Computed values

[LDA] ilmenite-type LN (space group #148): enthalpy of formation = -2.88 eV/atom; vs measured: LiNbO3 (hexagonal, R3c): formation enthalpy -1365.2 kJ/mol, or -2.8299 eV/atom (298 K)
[r2SCAN] hafnium zirconium titanium silicide (HfZrTi2Si4) (space group #47): enthalpy of formation = -0.48 eV/atom
[LAK] ordered Hg0.2Cd0.8Te (space group #82) (remark: doubtful: it includes the strain energy of another functional's geometry): enthalpy of formation = -0.49 eV/atom
[MS2] TaZrSe3Te (space group #156) (remark: doubtful: it includes the strain energy of another functional's geometry): enthalpy of formation = -0.91 eV/atom